Simulation summary

crystal	system	method	remark	mean energy of the second-lowest Sc d level in the conduction band (above the valence band edge) [eV]	bottom of the second-lowest Sc d level in the conduction band (above the valence band edge) [eV]	top of the second-lowest Sc d level in the conduction band (above the valence band edge) [eV]	filling of the second-lowest Sc d level in the conduction band [%]	share on Sc of the second-lowest Sc d level in the conduction band [%]
crystalline InAs (F-43m) containing 6.25 Sc_In impurities per hundred In sites (1.1×10²¹ cm⁻³)	non-SOC calculation, ordered array of charge-neutral dopants, undoped r2SCAN+rVV10 cell parameters	r²SCAN	not checked against measurements	3.51	3.14	3.81	0.0	33